We ran DFT-r2SCAN on Cd3SnSe2Te2 (space group R3m) and found that its density is 6.815 g/cm³, its mean distance to the nearest neighbour is 2.948 Å, its lattice constant a is 4.223 Å, its lattice constant c is 41.13 Å and its mean distance from the Cd site to its 6 nearest neighbours is 2.960 Å.

We ran rigid-ion Morse (force field) on LiNbO3-type ZnSnO3 (space group R3c) and found that its shear modulus (Hill average) is 97.82 GPa, its Young's modulus (Hill average) is 248.4 GPa, its elastic constant C11 is 311.4 GPa, its elastic constant C12 is 112.5 GPa, its elastic constant C13 is 116.7 GPa and its elastic constant C33 is 305.6 GPa.

We ran DFT (LDA) on In2HfC (space group P6_3/mmc) and found that its density of states within about 0.2 eV of the Fermi level is 0.777 states/eV per atom.

When TiRhCoGa (space group F-43m) is calculated with DFT-PBEsol (remark: not the ground state), the elastic constant C12 is 187.1 GPa, the elastic constant C44 is 106.5 GPa, the largest spin moment on one atom is 0.754 μB, the Poisson's ratio (Hill average) is 0.368, the longitudinal speed of sound in a polycrystal is 5.610 km/s and the transverse speed of sound in a polycrystal is 2.564 km/s.

We ran PET-MAD-S 1.6 (machine-learned potential) on CuInSn (space group F-43m) (uniaxially strained by +2% along [100], zero transverse strain) and found that its energy relative to the unstrained cell is 2.288 meV/atom and its uniaxial stress, positive in tension is 1.700 GPa.

When Sb2AsTe (space group R-3m) is calculated with DFT-HSE06, the density of states within about 0.4 eV of the Fermi level is 0.492 states/eV per atom.

When NbWMo6 (space group P4/mmm) is calculated with rSCAN, the density of states within about 0.2 eV of the Fermi level is 0.491 states/eV per atom.

We ran PBEsol+U on YScCu2O4 (space group P-3m1) (-3.6% biaxial strain in the (0001) plane) and found that its theoretical smallest direct gap is 2.720 eV.

We ran r²SCAN+rVV10 on massicot (PbO) (at 4 GPa) (remark: doubtful) and found that its hole mass (harmonic mean over directions) is 1.705 m_e.

We ran DFT-PBEsol on Si5GeC4 (space group Imm2) (uniaxial strain ∥ [100]: +2%) and found that its density of states within about 0.2 eV of the Fermi level is 0.093 states/eV per atom, its energy relative to the unstrained cell is 1.775 meV/atom and its uniaxial stress, positive in tension is 2.139 GPa.

We ran MS0 on V2TaGe6 (space group C222) and found that its density of states within about 0.2 eV of the Fermi level is 0.477 states/eV per atom.

We ran rVV10 on C12H4F4Cl2Se2 (space group P-1) (uniaxial strain ∥ [010]: -1%) and found that its energy relative to the unstrained cell is 0.324 meV/atom and its uniaxial stress, positive in tension is -0.817 GPa.

We ran DFT-r2SCAN on Ti3Rh (space group Cmcm) and found that its lattice constant a is 6.383 Å, its lattice constant b is 8.894 Å, its lattice constant c is 4.399 Å, its density is 6.556 g/cm³ and its mean distance to the nearest neighbour is 2.633 Å.

We ran TASK on Ba2TiSnO6 (space group P4/mmm) (remark: doubtful) and found that its hole mass (harmonic mean over directions) is 1.202 m_e.

We ran DFT-PBEsol on C15 UAl2 and found that its density of states within about 0.2 eV of the Fermi level is 1.769 states/eV per atom, its spin polarisation near the Fermi level is 32.95 % and its largest spin moment on one atom is 1.900 μB.

We ran MACE-MPA-0 (machine-learned potential) on PuIn2 (space group Fd-3m) and found that its longitudinal speed of sound in a polycrystal is 3.074 km/s, its transverse speed of sound in a polycrystal is 1.774 km/s and its elastic Debye temperature is 198.6 K.

We ran rev-vdW-DF2 on Sc2ZnGeO5 (space group P3m1) and found that its volume is 12.3 Å³/atom.

When Ga3AlBN5 (space group R3m) is calculated with PET-OMAD-S (machine-learned potential), the shear modulus (Hill average) is 80.76 GPa, the Young's modulus (Hill average) is 214.1 GPa, the elastic constant C11 is 296.0 GPa, the elastic constant C12 is 196.9 GPa, the elastic constant C13 is 97.84 GPa and the elastic constant C33 is 468.7 GPa.

We ran DFT-PBEsol on In2Sc3GaN6 (space group Pm) and found that its energy of formation is -0.98 eV/atom.

When BSb (space group P4_2/mnm) is calculated with AM05, the theoretical band gap is 0.69 eV.

We ran DFT-r2SCAN on TmZnAl (space group P6_3/mmc) and found that its energy of formation is -0.39 eV/atom.

When LaNa2BiS4 (space group P-1) is calculated with mTASK, the theoretical band gap is 3.58 eV.

We ran SOGGA on Gd2Zr2O7 (space group C2/m) and found that its net moment is 1.27 μB/atom.

We ran PET-OMat-S (machine-learned potential) on AgRu2Al3In (space group Amm2) (+3.6% biaxial strain in the (001) plane) and found that its energy relative to the unstrained cell is 20.38 meV/atom and its mean in-plane stress, positive in tension is 5.532 GPa.